Simulation summary

[HSE06+D3] AsOCl (P212121) (remark: with a line 86% as strong at 80 cm⁻¹): strongest Raman line above 50 cm⁻¹ in HSE06 = 351 cm⁻¹
[r2SCAN+rVV10] BaCeAsP (#216): magnetic moment = 0.00 μB/atom
[r²SCAN] Ba3CaMg5Bi6 (Cm), (31-2) surface: surface energy = 0.45 J/m2
[G0W0@r2SCAN (with r2SCAN's spin-orbit coupling added)] strontium indium phosphide SrIn2P2 (#194): calculated least direct gap by G0W0 with spin-orbit coupling = 1.12 eV, calculated excess of the least direct gap over the band gap by G0W0 with spin-orbit coupling = 0.00 eV